MS-PBEl predicts that intermetallic YTiPd6 [#25] (remark: doubtful: it includes the strain energy of another functional's geometry) has a ΔHf of -0.69 eV per atom.

DFT (PBEsol) gives In3GaSe4 [Pm-3m] a ΔHf of -0.42 eV per atom.

DFT (PBEsol) gives LaY2Fe9 [R-3m] a ΔHf of -0.01 eV per atom.

DFT (PBEsol) gives the vanadium iron silicide V2Fe3Si [#194] a ΔHf of -0.37 eV per atom.

DFT (PBEsol) predicts that Ba2GeO2S2 [#11] has a ΔHf of -2.04 eV per atom.

TPSS predicts that intermetallic LaAg4Sn [#216] has a ΔHf of -0.26 eV per atom.

MACE-MPA-0 (machine-learned potential) predicts that GaGeO3 [#162] has a ΔHf of -1.76 eV per atom.

optB88-vdW gives the rubidium thallium gold iodide RbTlAu2I4 [#23] (remark: doubtful: it includes the strain energy of another functional's geometry) a ΔHf of -0.82 eV per atom.

r2SCAN+rVV10 predicts that the rubidium nickel bromide Rb2NiBr5 [#107] (remark: doubtful: it includes the strain energy of another functional's geometry) has a ΔHf of -1.42 eV per atom.

r2SCAN-L predicts that intermetallic TaW2Mo2 [#166] (remark: doubtful: it includes the strain energy of another functional's geometry) has a ΔHf of -0.07 eV per atom.

WC predicts that the barium zirconium niobium oxide BaZrNb2O8 [#164] (remark: doubtful: it includes the strain energy of another functional's geometry) has a ΔHf of -2.98 eV per atom.

DFT (r2SCAN) gives intermetallic UNi2In [#225] a ΔHf of -0.07 eV per atom.